Simulation summary

polar o-Hf0.5Zr0.5O2 with 12.5% of the cations replaced by Gd and 3.12% of the O sites left vacant as compensation, in-plane cell vectors of the polar phase's (001) plane scaled by +2% biaxial strain, own orientation of lowest energy, one special quasi-random Hf14Zr14Gd4O62 cell by r2SCAN (remark: not checked against measurements) → short lattice constant of the pseudocubic cell 5.046 Å, bpc (apc ≤ bpc ≤ cpc) 5.200 Å, largest pseudocubic lattice parameter 5.391 Å
amorphous indium zinc oxide with an atomic In:Zn ratio of 1:5, O atom (bonded to 3 In and 1 Zn; 3.18 Å from the defect) at an O vacancy (charge +2; the missing O was bonded to 1 In and 3 Zn; nearest metals Zn at 2.0 Å, Zn at 2.2 Å, Zn at 2.5 Å, In at 2.6 Å and In at 3.3 Å) by HSE06 on r2SCAN geometries (remark: such values missed their lab check; a learned potential made the glass) → electric quadrupole coupling constant C_Q of the O-17 nucleus 3.29 MHz
AlGaSb2 (P-4m2, No. 115), Mg in an interstitial position, alloy with ordered site occupancies by r2SCAN+rVV10 with HSE06 band edges (remark: a further charge may be stable; a lower state may be missing; the guest may have taken a host atom's site) → minimum stable charge q_min 0.00 e
Au replacing one Si atom near the interface of the SiO2/Si(001) stack after H addition, 3.6 angstroms inside the silicon from interface 1 by HISS (remark: one site in one model; not checked against measurements) → Fermi energy relative to the Si VBM at which charge states +1 and 0 are equally stable 0.01 eV, Fermi energy relative to the Si VBM at which charge states 0 and -1 are equally stable 0.99 eV
a-Ga2O3, Ga atom (bonded to 5 O; 2.91 Å from the defect) at an O vacancy holding one H (charge -1; as H on metal; the missing O was bonded to 3 Ga; nearest metals Ga at 2.0 Å, Ga at 2.0 Å, Ga at 2.6 Å, Ga at 2.7 Å and Ga at 3.0 Å) by r2SCAN (remark: not checked against measurements; a learned potential made the glass; metals trap two of the electrons; without the cell's charged background, about 0.2 eV higher per unit of positive charge; with the core hole its sign may differ) → initial-state Ga 1s core-level shift (CLS) from the mean Ga binding energy in the defect-free film -0.10 eV, Ga 1s binding energy shift without final-state effects, relative to the same atom in the absence of the defect -0.06 eV
amorphous gallium zinc oxide with an atomic Ga:Zn ratio of 1:1, Ga atom (bonded to 4 O; to 5 O without the defect; 2.10 Å from the defect) at an O vacancy (charge +2; the missing O was bonded to 1 Ga and 3 Zn; nearest metals Ga at 2.1 Å, Zn at 2.7 Å, Zn at 2.8 Å, Zn at 2.9 Å and Ga at 3.2 Å) by HSE06 on r2SCAN geometries (remark: such values missed their lab check; a learned potential made the glass; includes a lasting rearrangement of the glass) → gallium-71 quadrupolar coupling C_Q 23.5 MHz
MFM capacitor at 0 V (ferroelectric: tetragonal P4mm PbZr0.5Ti0.5O3 (001), both electrodes: Ir (001)), 17 cation planes thick, ending in PbO, ordered alloy, fcc Ir strained to fit the film, abrupt single-domain model by RPBE on r2SCAN+rVV10 geometries (remark: the same calculation in r2SCAN+rVV10 missed its lab check; includes any change in the interface's bonding) → change in electron Schottky barrier height on polarization reversal (P away from minus toward the electrode) -0.07 eV
amorphous In-Ga-Zn oxide (In:Ga:Zn = 3:1:2), H atom (of a hydroxyl; nearest O at 0.968 and 2.30 Å; its O has Zn at 1.89 Å (which has 4 O), Zn at 1.97 Å (5 O)) at interstitial H (charge -1; as a hydroxyl; nearest metals Zn at 2.4 Å, Zn at 2.5 Å, Ga at 2.9 Å, Ga at 3.2 Å and In at 3.3 Å) by HSE06 on r2SCAN geometries (remark: such values missed their lab check, which had only other elements; a learned potential made the glass; it may ionize in a larger cell; metals trap two of the electrons, and in HSE06 such forms are almost never as stable as charge +1; includes a lasting rearrangement of the glass) → NQCC C_Q for ²H 0.295 MHz, quadrupolar asymmetry parameter ηQ 0.06
diamond cubic Si (Fd-3m), Au on Si's site next to interstitial Li, charge +1, spin 3/2, about C3v symmetry, nucleus: Si with 4 Si at 2.34 to 2.35 Å, 6.08 Å from the atom with the most spin, mean of 3 alike by PBEsol on HSE06 geometries (remark: the ground state is unsure) → net unpaired spin inside the atomic Voronoi polyhedron 0.031 electrons
SiO2/4H-SiC stack with (0001) and (000-1) interfaces, O atom (bonded to 3 Si at 1.80 to 1.90 Å; 2.6 Å from the defect's centre; 0.4 Å into the 4H-SiC from the interface at the C face (000-1) of 4H-SiC) at a Si vacancy (charge +1; spin moment 1 μB; 1.4 Å into the 4H-SiC from the interface at the C face (000-1) of 4H-SiC) in a stack by PBEsol ΔSCF on HSE06 geometries (remark: atoms' shifts narrowly missed their lab check; one small model of the interface; atoms move off their sites; includes this model's interface dipole) → initial-state term of the O 1s XPS chemical shift, measured from the mean peak position within the amorphous SiO2 layer of the model without the defect 2.74 eV, O 1s CLS, screening part (ref. mean line inside defect-free a-SiO2) -1.42 eV
amorphous Si2N2O surface with 1.7 NH2/nm², 3.4 OH/nm² and 3.4 NH/nm², etch step (*NH)2(*O)SiF + HF(g) + HF(g) → (*NH)(*O)SiF2 + *NH2 + HF(g) (HF breaking the Si-N back bond, with a second HF as the proton's relay), reactant geometry at the Si center: r(Si-F) = 1.59 Å, r(Si-O) = 1.64 Å, r(Si-N) = 1.69, 1.71 Å, the 1.71 Å bond dissociates, in-plane cell area 1.18 nm² by RPBE//r2SCAN+rVV10 (remark: r2SCAN+rVV10 missed its lab check on barriers; a higher saddle may lie on the way; a proton is already shared or passed in the adsorbed state; its edge-sharing tetrahedra may be unusually reactive; one patch of a glass that a learned potential made; one site of one small amorphous model; the saddle covers only a later part of the step; the saddle covers only part of the step; the surface is metastable, as it has a lower form) → barrier height ΔE‡ above the adsorbed pre-reaction complex 0.93 eV
amorphous Y2Si2O7, reaction Si-O + NH3 → Si-NH2 + H-O of one molecule with one Si-O bond, at one 1.61 Å bond picked for a low transition state, with the attacked Si bonded to 4 O, and the leaving O to 1 Si and 2 Y at angles of 88° and 141° to the bond by rev-vdW-DF2 on r2SCAN+rVV10 geometries (remark: not checked against measurements; a learned potential made the glass; other bonds change too; the search is unsure in glasses with a metal) → ΔE(free molecule + empty glass → pre-reaction complex) -0.60 eV
4H-SiC, defect pair of Si-site Be and Si-site Sc, 4H polytype, charge 0, spin 1/2, on the quasi-cubic site of Si and the quasi-cubic site of Si, about C1 symmetry, nucleus: Si with 4 C at 1.85 to 1.90 Å, 4.01 Å from the atom with the most spin, mean of 2 alike by DD-PBE0 on HSE06 geometries → net unpaired spin inside the atomic Voronoi polyhedron 0.007 electrons
Zr migration along the Σ9 (221)[1-10] symmetrical tilt grain boundary in fcc Cu by r2SCAN (remark: this method missed its lab check) → substitutional zirconium energy relative to the most stable zirconium state there 0.20 eV, energy of the Zr_Cu–V_Cu pair relative to the most stable Zr state there 0.00 eV, energy difference between the Zr interstitial or interstitialcy and the most stable state of Zr there 1.00 eV
cubic Y2O3 (Ia-3), F on O's site next to Si on Y's site, in its lowest form at each charge by r2SCAN (remark: not checked against measurements) → lowest principal value of the force dipole tensor at defect charge q = 0 (positive when it dilates the crystal) -9.4 eV, median of the three elastic dipole tensor eigenvalues for the defect with charge 0 (positive when the crystal tends to expand) -5.2 eV, highest principal component of the elastic dipole tensor, P_max (charge state 0, positive for expansion of the host) 8.0 eV
baddeleyite (ZrO2), O-site S, charge -1, spin 1/2, on the O site with 3 Zr at a mean 2.09 Å, about C1 symmetry, nucleus: Zr with 7 O at 2.06 to 2.30 Å, 5.63 Å from the atom with the most spin by r2SCAN on HSE06 geometries → net unpaired spin inside the atomic Voronoi polyhedron 0.007 electrons